DFT results

Compound; Space group; Case; Functional; Remark; Surface energy [J m-2]; measured
CuAg2Co; R3m; (11-20) surface, 4.1 Å film; GGA-PBEsol; -; 1.43; -
CoSe2; Fd-3m; (001) surface, 11.9 Å film; HSE; doubtful: it includes the strain energy of another functional's geometry; 0.85; -
ZnLiFrPo2; I-4m2; (100) surface, 6.8 Å film; PET-MAD-S 1.6 (machine-learned potential); -; 0.35; -
SnInMg2Sr; I4mm; (100) surface, 9.3 Å film; HSE; doubtful: it includes the strain energy of another functional's geometry; 0.80; -
CaCO3-IIIb; P-1; (001) surface, 12.4 Å film; MACE-MPA-0 (machine-learned potential); -; 0.48; CaCO3 (R-3c): surface energy 0.23 J/m² (single crystal, solid-vapour)
CoLa2Ba; P-3m1; (11-20) surface, 4.1 Å film; HSE; doubtful: it includes the strain energy of another functional's geometry; 0.68; -
Rh2Cr; P63/mmc; (0001) surface, 12.7 Å film; LDA; doubtful: it includes the strain energy of another functional's geometry; 1.81; -
VHf2C3; P-3m1; (10-10) surface, 10.9 Å film; PET-OMat-S (machine-learned potential); -; 2.45; -
PbSe2; I4/mcm; (100) surface, 9.6 Å film; WC; doubtful: it includes the strain energy of another functional's geometry; 0.40; -
UNCl; P4/nmm; (100) surface, 15.3 Å film; PBEsol+SOC; -; 1.02; -
Zn3Cu2; Fdd2; (100) surface, 8.7 Å film; HSEsol; doubtful: it includes the strain energy of another functional's geometry; 1.18; -
CoPdNi2; R3m; (11-20) surface, 6.4 Å film; r²SCAN; -; 2.00; -
RhLaMgSi2; I-4m2; (100) surface, 10.3 Å film; HSE; doubtful: it includes the strain energy of another functional's geometry; 1.51; -
NbYSi; P4/nmm; (100) surface, 7.9 Å film; r²SCAN; -; 1.85; -
orthorhombic NiYO3; -; (100) surface, 5.5 Å film; LDA; doubtful: it includes the strain energy of another functional's geometry; 1.59; -
Co7Ti6; R-3m; (10-11) surface, 4.0 Å film; MACE-MPA-0 (machine-learned potential); -; 2.22; -